DFT (r2SCAN) predicts that cubic OsIrAl₂ (Fm-3m, No. 225) has a bulk modulus K of 255 GPa.